| Crystal | Space group | Case | Functional | Remark | Surface energy [J/m^2] | experiment |
|---|---|---|---|---|---|---|
| GaCu₂ScO₄ | P3̄m1, trigonal | (112̄0) surface, 6.2 Å thick film | DFT-PBEsol | - | 0.96 | - |
| InGa3P4 | Cm | (010) surface, 7.8 Å film | MACE-MPA-0 (machine-learned potential) | - | 0.63 | - |
| V₂Nb₂CN₃ | Cm, monoclinic | (010) surface, 4.6 Å thick film | DFT-PBE | - | 2.38 | - |
| FePt2Ni | Pmmm | (110) surface, 6.5 Å film | EAM (force field) | - | 2.42 | - |
| rutile VO₂ | - | (100) surface, 4.5 Å thick film | DFT-PBEsol | - | 0.84 | - |
| Co₃Mn | Pmmm, orthorhombic | (110) surface, 4.0 Å thick film | PET-OMat-S (machine-learned potential) | doubtful: the cells may differ in a second way, such as a distortion that only some of them made, so their differences needn't come from the stated change | 2.14 | - |
| Ge3SSeTe | Cm | (010) surface, 8.0 Å film | DFT-PBEsol | doubtful: it includes the strain energy of another functional's geometry | 0.30 | - |
| HfZr2N3 | I4/mmm | (110) surface, 4.5 Å film | DFT-r2SCAN | doubtful: it includes the strain energy of another functional's geometry | 1.58 | - |
| InScN₂ | P4/mmm, tetragonal | (110) surface, 9.2 Å thick film | WC | doubtful: it includes the strain energy of another functional's geometry | 1.08 | - |
| AlGa₂As₃ | P3m1, trigonal | (112̄0) surface, 6.0 Å thick film | DFT-PBEsol | - | 0.77 | - |
| HfZr2CN2 | Immm | (001) surface, 4.9 Å film | r2SCAN+rVV10 | doubtful: it includes the strain energy of another functional's geometry | 2.94 | - |
| bcc Fe | - | (111) surface, 5.7 Å thick film | DFT-PBE | - | 2.78 | Fe (δ, Im-3m): mean surface energy = 2.08 J/m² (polycrystal) |
| CuSe2 | Pa-3 | (001) surface, 9.0 Å film | DFT (LDA) | - | 0.39 | - |
| WGeSi | Cmmm, orthorhombic | (010) surface, 16.2 Å thick film | PET-MAD-S 1.6 (machine-learned potential) | - | 1.60 | - |
| CuSi₂N₃ | Cmc2₁, orthorhombic | (110) surface, 4.7 Å thick film | PET-MAD-S 1.6 (machine-learned potential) | - | 1.67 | - |
| TiSiC₂ | P3m1, trigonal | (112̄0) surface, 8.0 Å thick film | DFT-PBE | - | 1.93 | - |
| InCu3O2 | R-3m | (0001) surface, 6.5 Å film | PBE+D3 | doubtful: it includes the strain energy of another functional's geometry | 0.38 | - |
| CSi₃ | P3m1, trigonal | (112̄0) surface, 6.8 Å thick film | PBE+D3(BJ) | doubtful: it includes the strain energy of another functional's geometry | 0.94 | - |
| delafossite CoPdO₂ | R3̄m, rhombohedral | (112̄0) surface, 7.0 Å thick film | DFT-r2SCAN | doubtful: it includes the strain energy of another functional's geometry | 1.85 | - |
| Mn₂Sc Laves phase | - | (101̄0) surface, 4.2 Å thick film | PET-OMat-S (machine-learned potential) | - | 1.72 | - |
| InBi | P4/nmm | (100) surface, 5.0 Å film | DFT-PBE | - | 0.27 | - |
| Al₆P₂As₃Sb | Cm, monoclinic | (010) surface, 18.2 Å thick film | PW91 | doubtful: it includes the strain energy of another functional's geometry | 0.68 | - |
| GaMn₃ | P6₃/mmc, hexagonal | (0001) surface, 6.1 Å thick film | PET-OMat-S (machine-learned potential) | - | 1.69 | - |
| CoNiB2 | Amm2 | (010) surface, 4.4 Å film | DFT (LDA) | doubtful: it includes the strain energy of another functional's geometry | 3.47 | - |